First-principles data

Q: What does PET-OMAD-S (machine-learned potential) give for a neutral Sr vacancy (15-fold site) in Sr3Ga3Al2 in P21/m (32-atom cell, from the pure elements)?
A: The E_f is 2.0 eV.

Task: estimate the PBEsol result for a neutral missing chlorine atom (site 1 of 3) in CsAlCl4 (cesium aluminum chloride) in #62 (relative to the pure elements, supercell of 24 atoms).
Answer: E_f 3.9 eV

Q: What does PBEsol give for a neutral selenium self-interstitial in Co5Se8 (cobalt selenide) in #119 (in the cobalt-rich limit, using a cell of 26 atoms) (remark: doubtful: the cell isn't fully relaxed)?
A: The E_f is 2.5 eV.

Task: estimate the r2SCAN result for a neutral missing arsenic atom (site 2 of 6) in ordered Ga0.5Al0.5As in #156 (relative to the pure elements, supercell of 36 atoms).
Answer: E_f 3.8 eV

Q: What does PET-OMat-S (machine-learned potential) give for a neutral missing yttrium atom in Y-Ag-Al compound YAgAl in #157 (relative to the pure elements, supercell of 54 atoms)?
A: The E_f is 2.6 eV.

Q: What does HSE06 give for a neutral scandium self-interstitial in MgY3Sc3Se8 (magnesium yttrium scandium selenide) in #166 (relative to the pure elements, supercell of 30 atoms) (remark: doubtful: it includes the strain energy of another functional's geometry)?
A: The E_f is 0.3 eV.

Task: estimate the BLYP result for a neutral tantalum self-interstitial in TaRu3B (tantalum ruthenium boride) in #221 (relative to the pure elements, supercell of 40 atoms) (remark: doubtful: it includes the strain energy of another functional's geometry).
Answer: E_f 6.4 eV

Task: estimate the PBEsol result for a neutral gold antisite on the aluminum site in Y-Au-Ag-Al compound YAuAgAl in #216 (relative to the pure elements, supercell of 32 atoms).
Answer: E_f 0.1 eV

Task: estimate the r2SCAN result for a neutral tellurium antisite on the zinc site (site 7 of 7) in Zn7S2Te5 in #160 (relative to the pure elements, supercell of 42 atoms).
Answer: E_f 2.3 eV

Q: What does r²SCAN+SOC give for the neutral boron interstitial in LaPtAs (lanthanum platinum arsenide) in #194 (relative to the pure elements, supercell of 24 atoms) (remark: doubtful: it includes the strain energy of another functional's geometry)?
A: The E_f is 2.1 eV.

Q: What does HSE06 give for a neutral cobalt antisite on the strontium site in melilite-type CoSr2Ge2O7 (relative to the pure elements, supercell of 48 atoms)?
A: The E_f is 5.2 eV.

Q: What does r2SCAN give for a neutral missing nitrogen atom (next to 4 Al) in Al3GaN2As2 in #156 (relative to the pure elements, supercell of 32 atoms)?
A: The E_f is 3.4 eV.

Q: What does r2SCAN give for a neutral missing germanium atom in Fe2Co3Ge (iron cobalt germanide) in #164 (relative to the pure elements, supercell of 36 atoms)?
A: The E_f is 2.6 eV.

Task: estimate the r2SCAN result for the neutral hydrogen interstitial in YbPd2Si2 (ytterbium palladium silicide) in #139 (relative to the pure elements, supercell of 25 atoms).
Answer: E_f 0.4 eV

Task: estimate the HSE06 result for a neutral C-on-N antisite in Nb2CN in P-6m2 (32-atom cell, from the pure elements) (remark: doubtful: it includes the strain energy of another functional's geometry).
Answer: E_f 1.4 eV

Task: estimate the HSE06 result for a neutral missing platinum atom in PtNi2Si3 (platinum nickel silicide) in #160 (relative to the pure elements, supercell of 24 atoms) (remark: doubtful: it includes the strain energy of another functional's geometry).
Answer: E_f 2.0 eV

Task: estimate the PET-OMat-S (machine-learned potential) result for a neutral tellurium antisite on the manganese site in MnAg2GeTe4 in #121 (relative to the pure elements, supercell of 32 atoms).
Answer: E_f 1.4 eV

Task: estimate the PBEsol result for a neutral missing carbon atom (next to 2 Hf, 1 Nb and 3 Ta) in HfTa4Nb2C7 (hafnium tantalum niobium carbide) in #12 (relative to the pure elements, supercell of 28 atoms).
Answer: E_f 0.8 eV

Q: What does AM05 give for a neutral Al-on-Y antisite in YPd2Al in P63/mmc (32-atom cell, from the pure elements) (remark: doubtful: it includes the strain energy of another functional's geometry)?
A: The E_f is 1.5 eV.

Task: estimate the r2SCAN result for the neutral hydrogen interstitial in MgK2Cl2I2 in #139 (relative to the pure elements, supercell of 35 atoms).
Answer: E_f 2.2 eV

Q: What does r²SCAN+D3(BJ)-ATM give for a neutral Ru vacancy in V2Ru in I4/mmm (27-atom cell, Ru-rich)?
A: The E_f is 3.4 eV.

Q: What does r2SCAN give for a neutral missing calcium atom in Ca-Rh-Pt-Sn compound Ca2RhPt3Sn4 in #115 (relative to the pure elements, supercell of 30 atoms)?
A: The E_f is 3.3 eV.

Task: estimate the r²SCAN+rVV10 result for a neutral manganese antisite on the titanium site in Ti-Mn-Co-Sn compound TiMnCoSn in #216 (relative to the pure elements, supercell of 32 atoms) (remark: doubtful: the cells may be in different spin or electronic states, so their differences needn't come from the stated change).
Answer: E_f 1.1 eV

Q: What does PET-OMAD-S (machine-learned potential) give for a neutral Zn vacancy (4-fold site) in Ba2Pd4Zn3Ga in P-4m2 (30-atom cell, from the pure elements)?
A: The E_f is 1.0 eV.

Q: What does r²SCAN+SOC give for a neutral Ir vacancy (site 3 of 4) in ZrTa2Ir9 in P4/mmm (24-atom cell, from the pure elements)?
A: The E_f is 3.4 eV.

Task: estimate the r²SCAN+SOC result for a neutral missing rhodium atom in Zr-Rh-Sn compound Zr6RhSn in #200 (relative to the pure elements, supercell of 32 atoms).
Answer: E_f 3.8 eV

Task: estimate the HSE06 result for a neutral gallium self-interstitial in GaBa2AsO in #2 (relative to the pure elements, supercell of 30 atoms) (remark: doubtful: it includes the strain energy of another functional's geometry).
Answer: E_f 1.6 eV

Q: What does LDA give for a neutral S vacancy (next to 4 Ni) in CoNi5S8 in I-4m2 (28-atom cell, from the pure elements) (remark: doubtful: it includes the strain energy of another functional's geometry)?
A: The E_f is 2.2 eV.

Q: What does r2SCAN give for a neutral nitrogen self-interstitial in Mg3HfTi2N6 (magnesium hafnium titanium nitride) in #12 (relative to the pure elements, supercell of 48 atoms)?
A: The E_f is 3.7 eV.

Q: What does rSCAN give for the neutral lithium interstitial in CuPt-ordered GaP0.5As0.5 (relative to the pure elements, supercell of 28 atoms) (remark: doubtful: it includes the strain energy of another functional's geometry)?
A: The E_f is 0.8 eV.

Task: estimate the HSE06 result for a neutral missing yttrium atom (20-fold site) in Y-Ag-Al compound YAgAl2 in #12 (relative to the pure elements, supercell of 36 atoms) (remark: doubtful: it includes the strain energy of another functional's geometry).
Answer: E_f 3.3 eV

Q: What does optPBE-vdW give for a neutral sodium antisite on the thallium site in NaTlS3 (sodium thallium sulfide) in #8 (relative to the pure elements, supercell of 30 atoms) (remark: doubtful: it includes the strain energy of another functional's geometry)?
A: The E_f is -1.2 eV.